fluorine-terminated bixbyite-type Y2O3(111) with a F surface density of 3.1 nm⁻², reaction Y* + 3 F* + 2 CH4(g) → Y vacancy + YF(CH3)2(g) + 2 HF(g) at a top Y atom (originally bonded to 3 O and 3 F), 1.94 nm² cell; HSE06-D3(BJ)//r2SCAN+rVV10 (remark: r2SCAN+rVV10 missed its lab check on which materials etch); net reaction energy per atom removed: 13.82 eV
clean bixbyite In2O3(111), reaction In* + 3 HCl(g) + NMe3(g) → In vacancy holding 3 H + InCl3(NMe3)(g) at a top In atom (originally bonded to 5 O), 1.78 nm² cell; r2SCAN+rVV10 (remark: not checked against measurements; the last uptake includes an O atom's return to its site); net reaction energy per atom removed: -2.94 eV
CoCl2(10-14) facet, reaction Co* + 2 Cl* + en(g) → Co vacancy + CoCl2(en)(g) (en = ethylenediamine) at a top Co atom (originally bonded to 5 Cl), 1.49 nm² cell; r2SCAN+rVV10 (remark: not checked against measurements); net reaction energy per atom removed: 0.66 eV
amorphous-state HfOF2, reaction Hf* + 4 F* + HBr(g) → Hf vacancy + HfF3Br(g) + HF(g) at a top Hf atom (originally bonded to 6 F), 1.39 nm² cell; rev-vdW-DF2//r2SCAN+rVV10 (remark: r2SCAN+rVV10 missed its lab check on which materials etch; one site of one small amorphous model); net reaction energy per atom removed: 2.47 eV
amorphous-state ZrF4, reaction Zr* + 4 F* + 3 HCl(g) → Zr vacancy + ZrFCl3(g) + 3 HF(g) at a top Zr atom (originally bonded to 6 F), 1.39 nm² cell; HSE06-D3(BJ)//r2SCAN+rVV10 (remark: r2SCAN+rVV10 missed its lab check on which materials etch; one site of one small amorphous model); net reaction energy per atom removed: 3.16 eV
α-AlF3(01-12) at the pentacoordinated surface site, reaction Al* + 3 F* + 3 C2H6(g) → Al vacancy + Al(C2H5)3(g) + 3 HF(g) at a top Al atom (originally bonded to 5 F), 1.92 nm² cell; r2SCAN+rVV10 (remark: this method missed its lab check on which materials etch); net reaction energy per atom removed: 11.96 eV
amorphous-state AlOF, reaction Al* + 3 F* + 2 SiBr4(g) → Al vacancy + AlFBr2(g) + 2 SiFBr3(g) at a top Al atom (originally bonded to 4 F and 2 O), in a rebuilt form of the surface, 1.39 nm² cell; rev-vdW-DF2//r2SCAN+rVV10 (remark: r2SCAN+rVV10 missed its lab check on which materials etch; one site of one small amorphous model); net reaction energy per atom removed: 4.20 eV
solid ZrF4 in C2/c, etch reaction ZrF4(s) + 2 HCOOH(g) → ZrF2(HCOO)2(g) + 2 HF(g); HSE06-D3(BJ)//r2SCAN+rVV10 (remark: only r2SCAN+rVV10 has a lab check's verdict); net reaction energy per atom removed: 2.72 eV
bulk Cu2O in Pn-3m, etch reaction 1/2 Cu2O(s) + Hhfac(g) → Cu(hfac)(g) + 0.5 H2O(g); r2SCAN+rVV10; net reaction energy per atom removed: 1.81 eV
bulk InF3 in R-3c, etch reaction InF3(s) + 2 HBr(g) → InFBr2(g) + 2 HF(g); rev-vdW-DF2//r2SCAN+rVV10 (remark: only r2SCAN+rVV10 has a lab check's verdict); net reaction energy per atom removed: 1.29 eV
Cl-terminated m-HfO2(-111) (9.2 Cl nm⁻²), reaction Hf* + 4 Cl* + HCOOH(g) → Hf vacancy + HfCl3(HCOO)(g) + HCl(g) at a top Hf atom (originally bonded to 4 O and 3 Cl), 1.31 nm² cell; RPBE//r2SCAN+rVV10 (remark: r2SCAN+rVV10 missed its lab check on which materials etch; includes the strain of a crowded layer; may include a rearrangement of the surface); net reaction energy per atom removed: -2.14 eV
LaF3(0001) facet, reaction La* + 3 F* + Hdmae(g) → La vacancy + LaF2(dmae)(g) + HF(g) (dmae = 2-dimethylaminoethoxide) at a top La atom (originally bonded to 9 F), 1.33 nm² cell; HSE06-D3(BJ)//r2SCAN+rVV10 (remark: r2SCAN+rVV10 missed its lab check on which materials etch); net reaction energy per atom removed: 5.90 eV